Formula  Case  Theory  Remark  Result
reaction Co(tmeda)* → Co* + tmeda* on Si-terminated CoSi2(111) precovered with 2.7 Co per nm²  1.12 nm² cell, tmeda: tetramethylethylenediamine  r2SCAN+rVV10//rev-vdW-DF2  this method puts whole depositions too far uphill; may include the slab's own magnetism  reaction energy E_rxn, non-interacting separate adsorbates 0.02 eV
the reaction Al(C2H5)2Br* → Al(C2H5)2* + Br* on Al-terminated Al3Ta(110)  -  rev-vdW-DF2  this method puts whole depositions too far uphill  reaction energy E_rxn, non-interacting separate adsorbates 0.40 eV
H-transfer step from adsorbed CH3CHOH to the Rh(111) surface, CH3CHOH* → CH3COH* + H*  -  optB88-vdW//rev-vdW-DF2  not checked against measurements  reaction energy E_rxn, non-interacting separate adsorbates -0.25 eV
surface step SiCH3* + H* → CH4* + Si* over Si-terminated NbSi2(10-12)  -  rev-vdW-DF2  not checked against measurements  reaction energy E_rxn, non-interacting separate adsorbates 0.63 eV
the reaction N(CH3)2* + NH3* → HN(CH3)2* + NH2* on Hf/N-terminated HfN(100)  -  rev-vdW-DF2  not checked against measurements; the program warned about an electronic state  reaction energy E_rxn, non-interacting separate adsorbates 0.01 eV
the reaction H2* → 2 H* on Mo(110) precovered with 8.9 Cl per nm²  1.12 nm² cell  RPBE//rev-vdW-DF2  not checked against measurements; the layer rearranges into a higher form than its reference, and a lower one may exist  reaction energy E_rxn, non-interacting separate adsorbates 0.03 eV
elementary step *SiH → *H + *Si on W(110)  -  rev-vdW-DF2  not checked against measurements  reaction energy E_rxn, non-interacting separate adsorbates -0.34 eV
amorphous Al2O3 with 7.2 OH per nm²  etch step *Al + *OH + HCl(g) → *Al-Cl + H2O(g) (HCl turning OH into H2O), 1.11 nm² cell  r2SCAN+rVV10  not checked against measurements; one patch of a glass that a learned potential made; the surface is metastable, as it has a lower form  overall reaction energy, separated reactants to separated products -0.45 eV; E(adsorbed products) − E(separated reactants) -0.84 eV; E_des(product) 0.39 eV
amorphous SiO2 with 4.1 OH per nm²  reaction O-[C6H15Si]* + Hf(NMe2)4 → O-Hf(NMe2)3* + [C6H15Si]NMe2 (Hf(NMe2)4 = tetrakis(dimethylamido)hafnium) at a full inhibitor layer of butyl(dimethylamino)dimethylsilane (bound by SiMe2(nBu)(NMe2) + H* → SiC6H15* + C2H7N; 2.1 per nm²), less one molecule per cell,, 1.45 nm² cell  ωB97M-V//r2SCAN+rVV10  not checked against measurements; one patch of a glass that a learned potential made; the slab has a lower form  reaction energy to the adsorbed products, relative to the separated reactants -0.86 eV; overall reaction energy, separated reactants to separated products -0.11 eV
loss of a C atom from CCC* to the Ni/Si-terminated NiSi(111) surface, leaving C2* + C*  -  RPBE//rev-vdW-DF2  not checked against measurements; the surface itself rearranges  reaction energy E_rxn, non-interacting separate adsorbates 0.14 eV
the reaction CH3CH(CH2)OH* → CH2CH(CH2)OH* + H* on Ir(111)  -  rev-vdW-DF2  not checked against measurements  reaction energy E_rxn, non-interacting separate adsorbates -0.32 eV
H-transfer step from adsorbed CH3C(C)CH to the Ru(10-15) surface, CH3C(C)CH* → CH3C(C)C* + H*  -  optB88-vdW//rev-vdW-DF2  not checked against measurements  reaction energy E_rxn, non-interacting separate adsorbates 0.36 eV
the reaction SiH4* + F* → SiH3* + HF* on Ru/Si-terminated CsCl-type RuSi(110)  -  RPBE//rev-vdW-DF2  not checked against measurements  reaction energy E_rxn, non-interacting separate adsorbates 0.70 eV
dissociation of adsorbed SiClN(CH3)2 into adsorbed SiN(CH3)2 and Cl on Mo/Si-terminated tetragonal MoSi2(110)  -  rev-vdW-DF2  not checked against measurements  reaction energy E_rxn, non-interacting separate adsorbates -0.07 eV
amorphous HfO2 with 6.7 OH per nm²  reaction O-H* + hexyne → O-(hexyne·H)* (hexyne = 3-hexyne), 1.19 nm² cell  r2SCAN+rVV10  not checked against measurements; one patch of a glass that a learned potential made  reaction energy to the adsorbed products, relative to the separated reactants -1.93 eV
Al(N(CH3)2)(CH3)* → Al(CH3)* + N(CH3)2* over the Al/Sc-terminated Al3Sc (111) surface  -  r2SCAN+rVV10//rev-vdW-DF2  this method puts whole depositions too far uphill  reaction energy E_rxn, non-interacting separate adsorbates 0.32 eV
decomposition of chemisorbed or physisorbed CH2CH to surface-bound CH2C and H on Co/Si-terminated CoSi(100)  -  rev-vdW-DF2  not checked against measurements  reaction energy E_rxn, non-interacting separate adsorbates 0.77 eV
otherwise H-terminated Ge(001)-(2×1)  reaction Si3H8(g) → Si2H5* + SiH3* (dissociative adsorption) at the two atoms of one dimer (bare Ge and bare Ge), 2.56 nm² supercell  r2SCAN+rVV10  not checked against measurements; one fragment hasn't reached its own site; other bonds change too  reaction energy ΔE, separated reactants → product -0.46 eV
the reaction Ti(CH3)Cl3* + H* → TiCl3* + CH4* on Si-terminated C49-TiSi2(021) (axes a < c < b)  -  r2SCAN+rVV10//rev-vdW-DF2  this method puts whole depositions too far uphill; the surface itself rearranges  reaction energy E_rxn, non-interacting separate adsorbates -1.43 eV
the reaction H2* + Cl* → HCl* + H* on Si-terminated TaSi2(10-12)  -  r2SCAN+rVV10//rev-vdW-DF2  not checked against measurements  reaction energy E_rxn, non-interacting separate adsorbates 0.80 eV
decomposition of chemisorbed or physisorbed Ti(NH2)F4 to surface-bound Ti(NH)F4 and H on N/Ti-terminated TiN(100)  -  RPBE//rev-vdW-DF2  this method puts whole depositions too far uphill  reaction energy E_rxn, non-interacting separate adsorbates 0.79 eV
CHNH2* → CNH2* + H* on the Mo/N-terminated β-Mo2N(001) surface  -  optB88-vdW//rev-vdW-DF2  not checked against measurements  reaction energy E_rxn, non-interacting separate adsorbates -0.45 eV
decomposition of chemisorbed or physisorbed CH3N(CH2)CH2 to surface-bound CH3N(CH)CH2 and H on Al/Rh-terminated RhAl(110)  -  RPBE//rev-vdW-DF2  not checked against measurements  reaction energy E_rxn, non-interacting separate adsorbates -0.12 eV
surface reaction Al(CH3CH(CH2)CH3)(acac)(ads) → Al(CH3CH(CH2)CH3)(ads) + acac(ads) on NiAl(110) with Al/Ni termination  acac: acetylacetonate  RPBE//rev-vdW-DF2  this method puts whole depositions too far uphill  reaction energy E_rxn, non-interacting separate adsorbates 0.72 eV
Si0.5Ge0.5(100)-(2×1):H (1 H per dimer atom)  reaction Si-H* + BuSH → Si-SBu* + H2 (BuSH = butanethiol), surface cell area 1.22 nm²  optB88-vdW//r2SCAN+rVV10  not checked against measurements; one random arrangement of the alloy  reaction energy to the adsorbed products, relative to the separated reactants -1.00 eV; overall reaction energy, separated reactants to separated products -0.93 eV; energy of desorption of the volatile product 0.07 eV
the reaction Al(CH3CH(CH2)CH3)* + H* → Al* + CH3CH(CH3)CH3* on Al-terminated RuAl(100)  -  RPBE//rev-vdW-DF2  this method puts whole depositions too far uphill  reaction energy E_rxn, non-interacting separate adsorbates -0.58 eV
surface reaction CH2CHCH2(a) → CH2CH(a) + CH2(a) over Si-terminated PtSi(011) (axes b < a < c)  -  optB88-vdW//rev-vdW-DF2  not checked against measurements  reaction energy E_rxn, non-interacting separate adsorbates 0.74 eV
organosilicate glass (SiCOH) with CH3/Si = 2/3 (Si27C18O45H54 model)  reaction Si-CH3 + H2O → Si-OH + CH4 of one molecule with one Si-CH3 bond, attack on Si bonded to 3 O and 1 C, cleaving one typical 1.84 Å bond to C that carries 3 H and 1 Si, at 110°, 111° and 111° to that bond  PBE0-D3(BJ) on r2SCAN+rVV10 geometries  the same calculation in r2SCAN+rVV10 missed its lab check on reaction energies; the glass is a bond-switching model  E(reacted glass) + E(gas-phase by-product) − E(pristine glass) − E(gas-phase reactant) -1.01 eV
the reaction TiHBr3* → TiBr3* + H* on Al-terminated γ-TiAl(110)  -  r2SCAN+rVV10//rev-vdW-DF2  this method puts whole depositions too far uphill; the energy of spin polarization is rev-vdW-DF2's; the slab's lower magnetic state isn't used  reaction energy E_rxn, non-interacting separate adsorbates -0.03 eV
reaction AlH(iPr-amd)* → AlH* + iPr-amd* on Al/Co-terminated CoAl(110)  iPr-amd: N,N'-diisopropylacetamidinate  RPBE//rev-vdW-DF2  this method puts whole depositions too far uphill  reaction energy E_rxn, non-interacting separate adsorbates 2.16 eV
O-transfer step from adsorbed CH3C(O)CHC(O)CH2O to the Cu(111) surface, CH3C(O)CHC(O)CH2O* → CH3C(O)CHC(CH2)O* + O*  -  optB88-vdW//rev-vdW-DF2  not checked against measurements  reaction energy E_rxn, non-interacting separate adsorbates 0.17 eV
CHNC + O → CNC + OH reaction with all species adsorbed on Co(0001)  -  optB88-vdW//rev-vdW-DF2  not checked against measurements  reaction energy E_rxn, non-interacting separate adsorbates 0.41 eV